Calculated properties

* hexagonal AgPt₂Mg₃Y₃ (P6̄2m, hexagonal): DFT-r2SCAN interband ε2 (3 eV) 8.9, interband ε2 (5 eV) 5.3
* tetragonal Pd₁₄TaMg (P4/mmm, tetragonal): DFT-r2SCAN interband ε2 (3 eV) 14, interband ε2 (5 eV) 5.8
* tetragonal Al₉ZnMg₂ (P4/mmm, tetragonal): DFT-r2SCAN interband ε2 (3 eV) 7.1, interband ε2 (5 eV) 1.3
* tetragonal Hf₂N (P4₂/mnm, tetragonal): DFT-r2SCAN interband ε2 (3 eV) 11, interband ε2 (5 eV) 7.4
* Ru4GaAl3 (Pmmm): DFT-r2SCAN interband ε2 (0.5 eV) 37, interband ε2 (0.75 eV) 10, interband ε2 (1 eV) 4.6, interband ε2 (1.25 eV) 2.5, interband ε2 (1.5 eV) 1.5, interband ε2 (2 eV) 2.5
* hexagonal TlMgCe (P6̄2m, hexagonal): DFT-r2SCAN interband ε2 (3 eV) 11, interband ε2 (5 eV) 6.4
* tetragonal Ga₇Ir₂Sc (I4/mmm, tetragonal): DFT-r2SCAN interband ε2 (0.5 eV) 83, interband ε2 (0.75 eV) 40, interband ε2 (1 eV) 26, interband ε2 (1.25 eV) 18, interband ε2 (1.5 eV) 18, interband ε2 (2 eV) 14
* hexagonal PdMg₃ (P6₃/mmc, hexagonal): DFT-r2SCAN interband ε2 (3 eV) 6.7, interband ε2 (5 eV) 2.2